Simulation summary

## MnNi₅ intermetallic (P6̄2m, no. 189), (101̄0) slab, 14.8-Å-thick slab
HSE06 hybrid DFT results
density of electronic states g(E) within roughly 0.2 eV on either side of the Fermi level: 0.246 states/eV per atom
spin polarization ratio near the Fermi energy: -9.84 %
largest local magnetic moment (spin contribution): 3.983 Bohr magnetons

## (100)-oriented Sc₂SbBi surface (Pbcm, no. 57), 8.3-Å-thick slab
r2SCAN meta-GGA results
density of electronic states g(E) within roughly 0.2 eV on either side of the Fermi level: 0.185 states/eV per atom

## scandium hafnium zirconium nitride (Sc₃Hf₂ZrN₆) (C2/m, no. 12), (010) slab, 14.3-Å-thick slab
HSEsol results
density of electronic states g(E) within roughly 0.2 eV on either side of the Fermi level: 0.280 states/eV per atom

## SrZn2In (R3m), (11-20) surface, 6.6 Å film
rev-vdW-DF2 results
remark: doubtful
density of electronic states g(E) within roughly 0.2 eV on either side of the Fermi level: 0.543 states/eV per atom

## YPd₂Sn intermetallic (P6₃/mmc, no. 194)
r2SCAN meta-GGA results
density of electronic states g(E) within roughly 0.2 eV on either side of the Fermi level: 0.453 states/eV per atom

## yttrium gallium telluride (Y₂GaTe) (Cmcm, no. 63), (001) slab, 8.2-Å-thick slab
HSE06 hybrid DFT results
density of electronic states g(E) within roughly 0.2 eV on either side of the Fermi level: 0.616 states/eV per atom

## Ag4Al7 (C2/m), (001) surface, 19.7 Å film
BEEF-vdW results
density of electronic states g(E) within roughly 0.2 eV on either side of the Fermi level: 0.331 states/eV per atom

## Ta₆Ru₅Rh intermetallic (C2/m, no. 12), (100) slab, 18.7-Å-thick slab
r2SCAN+SOC results
density of electronic states g(E) within roughly 0.2 eV on either side of the Fermi level: 0.750 states/eV per atom

## MgScRhPd intermetallic (F4̄3m, no. 216), (110) slab, 8.9-Å-thick slab
HSE06 hybrid DFT results
remark: doubtful
density of electronic states g(E) within roughly 0.2 eV on either side of the Fermi level: 0.395 states/eV per atom

## Ir₂RhAl₈ intermetallic, (001)-oriented film, ~11 Å thick, indexed on the ordered crystal's axes, outermost Al replaced by Pt
r2SCAN meta-GGA results
density of electronic states g(E) within roughly 0.2 eV on either side of the Fermi level: 0.488 states/eV per atom

## Ti2GaN (P63/mmc)
N12 results
density of electronic states g(E) within roughly 0.2 eV on either side of the Fermi level: 0.445 states/eV per atom

## (010)-oriented AgTeSe₄ surface (P2/c, no. 13), 7.9-Å-thick slab
HISS results
density of electronic states g(E) within roughly 0.2 eV on either side of the Fermi level: 0.270 states/eV per atom

## NiAuSn₂ intermetallic (Pmmn, no. 59)
DFT-LDA results
density of electronic states g(E) within roughly 0.2 eV on either side of the Fermi level: 0.439 states/eV per atom

## hafnium titanium nitride (HfTiN) (C2/m, no. 12), (001) slab, 9.7-Å-thick slab
HSE06 hybrid DFT results
density of electronic states g(E) within roughly 0.2 eV on either side of the Fermi level: 0.625 states/eV per atom

## V₃Ru₄Zn intermetallic (R3̄m, no. 166), (112̄0) slab, 4.2-Å-thick slab
DFT (PBEsol) results
density of electronic states g(E) within roughly 0.2 eV on either side of the Fermi level: 0.968 states/eV per atom

## La₃Pt₂NiIn₃ intermetallic (P6̄2m, no. 189)
HISS results
density of electronic states g(E) within roughly 0.2 eV on either side of the Fermi level: 0.637 states/eV per atom

## BaPt2As2 (I4/mmm), (100) surface, 6.7 Å film
DFT-LDA results
remark: doubtful
density of electronic states g(E) within roughly 0.2 eV on either side of the Fermi level: 0.512 states/eV per atom

## titanium vanadium nitride (Ti₃V₂N₄) (C2/m, no. 12), (001) slab, 18.6-Å-thick slab
r2SCAN+D3(BJ)-ATM results
density of electronic states g(E) within roughly 0.2 eV on either side of the Fermi level: 0.502 states/eV per atom

## ScPtAg intermetallic (P4/nmm, no. 129), (001) slab, 8.7-Å-thick slab
r2SCAN meta-GGA results
density of electronic states g(E) within roughly 0.2 eV on either side of the Fermi level: 0.630 states/eV per atom

## Pt₂Ni₃Al₅ intermetallic (P2/m, no. 10), (110) slab, 5.4-Å-thick slab
r2SCAN meta-GGA results
density of electronic states g(E) within roughly 0.2 eV on either side of the Fermi level: 0.486 states/eV per atom

## yttrium germanide (YGe) (Pnma, no. 62), (100) slab, 7.9-Å-thick slab
r2SCAN+rVV10 results
density of electronic states g(E) within roughly 0.2 eV on either side of the Fermi level: 0.679 states/eV per atom

## SrMgAu2Ga2 (P-3m1)
TM results
density of electronic states g(E) within roughly 0.2 eV on either side of the Fermi level: 0.357 states/eV per atom

## MnFe₃Ni intermetallic (I4mm, no. 107), (110) slab, 7.9-Å-thick slab
DFT (PBEsol) results
density of electronic states g(E) within roughly 0.2 eV on either side of the Fermi level: 1.464 states/eV per atom
spin polarization ratio near the Fermi energy: -18.20 %
largest local magnetic moment (spin contribution): 2.794 Bohr magnetons

## BaMnRhP2 (I-4m2), (100) surface, 7.8 Å film
r2SCAN meta-GGA results
density of electronic states g(E) within roughly 0.2 eV on either side of the Fermi level: 0.410 states/eV per atom
spin polarization ratio near the Fermi energy: 21.14 %
largest local magnetic moment (spin contribution): 3.475 Bohr magnetons

## MoRu₃Ni₂ intermetallic (Amm2, no. 38)
HSE06 hybrid DFT results
density of electronic states g(E) within roughly 0.2 eV on either side of the Fermi level: 0.702 states/eV per atom

## platinum bismuth selenide (PtBi₂Se) (R3̄m, no. 166)
r2SCAN meta-GGA results
density of electronic states g(E) within roughly 0.2 eV on either side of the Fermi level: 0.484 states/eV per atom
avg. Fermi velocity vF: 9.368 10⁵ m/s

## Ti₂CoCu intermetallic (P4mm, no. 99), (110) slab, 8.6-Å-thick slab
DFT (PBEsol) results
density of electronic states g(E) within roughly 0.2 eV on either side of the Fermi level: 1.186 states/eV per atom
largest local magnetic moment (spin contribution): 0.000 Bohr magnetons
spin polarization ratio near the Fermi energy: -14.30 %

## praseodymium cobalt germanide (PrCoGe₃) (I4mm, no. 107), (100) slab, 4.2-Å-thick slab
DFT (PBEsol) results
remark: doubtful
density of electronic states g(E) within roughly 0.2 eV on either side of the Fermi level: 1.807 states/eV per atom
spin polarization ratio near the Fermi energy: 66.99 %
largest local magnetic moment (spin contribution): 2.072 Bohr magnetons

## Hf₂TaNi intermetallic (P4/mmm, no. 123), (110) slab, 13.2-Å-thick slab
vdW-DF3-opt1 results
density of electronic states g(E) within roughly 0.2 eV on either side of the Fermi level: 0.956 states/eV per atom

## VMo₃ intermetallic (Immm, no. 71), (010) slab, 4.4-Å-thick slab
r2SCAN+SOC results
density of electronic states g(E) within roughly 0.2 eV on either side of the Fermi level: 1.279 states/eV per atom

## LaNi₂Ga intermetallic (P6₃/mmc, no. 194), (101̄0) slab, 3.6-Å-thick slab
r2SCAN+rVV10 results
density of electronic states g(E) within roughly 0.2 eV on either side of the Fermi level: 0.792 states/eV per atom

## AgCuNiSn intermetallic (R3̄m, no. 166)
DFT-LDA results
density of electronic states g(E) within roughly 0.2 eV on either side of the Fermi level: 0.435 states/eV per atom